DFT results

formula, symmetry, system, method, remark, surface energy [J/m²]
ordered Mg0.4Cd0.6S0.4Se0.6, #8, "(010) surface, 4.2 Å thin film", HISS, doubtful: it includes the strain energy of another functional's geometry, 0.38
ZnGaAsS, #160, "(11-20) surface, 5.9 Å thin film", r²SCAN, -, 0.65